First-principles data

Compound & Symmetry & experiment & Method & Result \\
\hline
Cr2O3 & R32, #155 & Cr2O3 (R-3c): formation enthalpy = -1135 kJ/mol, or -2.353 eV/atom (298.15 K) & r²SCAN+U & formation energy -2.30 eV per atom \\
Cu2SnBr6 & P-1, #2 & - & r²SCAN+rVV10 & mass density 5.04 g/cm³; energy of cohesion 2.84 eV per atom \\
Re3S2Br5 & R3 & - & HSE06 & theoretical direct gap Eg^dir 2.88 eV \\
LiNbO3-type MgSnO3 & - & - & HSE06 & formation energy -2.13 eV per atom \\
Ac4NiMn3O12 & R-3c, #167 & - & r²SCAN+U & maximum magnetic moment on an individual atom 3.23 Bohr magnetons; magnetic polarization J 0.61 T; absolute DOS spin polarization at EF 100 %; FM stabilisation energy against the most favourable competing order 67 meV per magnetic atom \\
Li2SCl6 & P42/mnm, #136 & - & HSE06 & theoretical direct gap Eg^dir 2.91 eV \\
LaMnSi3 & I4mm, #107 & - & r2SCAN & average volume per atom 18.1 Å³/atom \\
LiRhTl2 & Cmcm, #63 & - & r2SCAN & mass density 10.77 g/cm³; ΔE vs. competing phases 64 meV atom⁻¹; energy of cohesion 2.89 eV per atom; density of states at the Fermi level 0.43 per eV per atom \\
NaTlS & P21/m, #11 & - & r²SCAN+rVV10 & theoretical direct gap Eg^dir 1.99 eV \\
ThMnSi & Pnma, #62 & - & r2SCAN & maximum magnetic moment on an individual atom 3.54 Bohr magnetons; magnetic polarization J 0.00 T; absolute DOS spin polarization at EF 0.0 %; FM stabilisation energy against the most favourable competing order -121 meV per magnetic atom \\
MoS2 & P31m, #157 & MoS2 (P63/mmc): cohesive energy = 5.18 eV per atom; MoS2 (molybdenite, P63/mmc): density = 4.92 g/cm³ & PBE & mass density 4.25 g/cm³; ΔE vs. competing phases 215 meV atom⁻¹; energy of cohesion 4.82 eV per atom \\
LiGaSn & F-43m & - & PBE & mass density 4.79 g/cm³; ΔE vs. competing phases 30 meV atom⁻¹; energy of cohesion 2.68 eV per atom; density of states at the Fermi level 0.07 per eV per atom \\
Mo2O5 & Cmmm, #65 & - & r²SCAN+U & maximum magnetic moment on an individual atom 0.66 Bohr magnetons; magnetic polarization J 0.25 T; absolute DOS spin polarization at EF 100 %; FM stabilisation energy against the most favourable competing order 7 meV per magnetic atom \\
YbCuGa3 & C2/m, #12 & - & r2SCAN & mass density 8.33 g/cm³; ΔE vs. competing phases 7 meV atom⁻¹; energy of cohesion 3.36 eV per atom; density of states at the Fermi level 0.49 per eV per atom \\
CrVO4-type InPO4 & Cmcm & density = 4.9 g/cm³ (orthorhombic, 298 K) & r2SCAN & mass density 4.78 g/cm³; energy of cohesion 5.11 eV per atom \\
SiP2O7 & P63/m, #176 & - & PBE & formation energy -2.27 eV per atom \\